Computed values

Task: estimate the r²SCAN+rVV10 result for GaAlNAs (space group R3m) (on the lattice of GaAlNSb).
Answer: average DOS within approximately ±0.2 eV of the Fermi level 0.240 states/eV per atom